Calculated properties

Crystal	Space group	System	Method	Remark	Result
clean β-Si<sub>3</sub>N<sub>4</sub>(0001) surface	-	surface Si atom (bonded to 3 N, and to C of the adsorbate; 0.2 Å below the adsorbate-free surface's top heavy atom) beside intact adsorbed AlEt3, surface concentration Γ = 0.67 nm⁻²	r2SCAN on r2SCAN+rVV10 geometries	the surface is metastable, as it has a lower form; at best metastable, as a reacted form is lower	Bader charge of Si (ground state) 2.99 e; Bader charge of Si (with the core hole, counting its charge) 2.70 e
a-HfO<sub>2</sub> with F coverage of 6.7 nm⁻²	-	Si atom (bonded to 3 H and N; one of 3 alike) of intact adsorbed trisilylamine, surface concentration Γ = 0.84 nm⁻²	r2SCAN on r2SCAN+rVV10 geometries	one small patch, and a learned potential made the glass; the surface is metastable, as it has a lower form	Bader charge of Si (ground state) 2.72 e; Bader charge of Si (with the core hole, counting its charge) 1.94 e; adsorbate's gain of Bader electrons with the core hole (which overstates the charge transfer) 0.13; range of the initial-state Si 2p3/2 shifts over the like atoms (highest less lowest) 0.28 eV
α-Al<sub>2</sub>O<sub>3</sub>	#167	silicon atom occupying an aluminum lattice site paired with a zirconium atom occupying an aluminum lattice site (Si<sub>Al</sub>–Zr<sub>Al</sub>), charge 0, atom: Si with 3 O at 1.72 Å, part of the defect	r2SCAN	-	Bader charge of Si (ground state) 2.05 e
4H-SiC	#186	beryllium atom occupying a silicon lattice site paired with a nitrogen atom occupying a carbon lattice site (Be<sub>Si</sub>–N<sub>C</sub>), 4H phase, q = -1, Si and C lattice sites with 4 Si–C distances of 1.89–1.90 Å and 4 C–Si distances of 1.88–1.90 Å, respectively	r2SCAN	-	Bader charge of Si (mean over 3 atoms 2.3 Å from the defect's centre) 2.79 e; Bader charge of C (mean over 3 atoms 2.4 Å from the defect's centre) -2.76 e; Bader charge of Si (mean over 6 atoms 3.2 Å from the defect's centre) 2.73 e; Bader charge of Si (mean over 3 atoms 3.9 Å from the defect's centre) 2.73 e; Bader charge of C (mean over 3 atoms 3.9 Å from the defect's centre) -2.74 e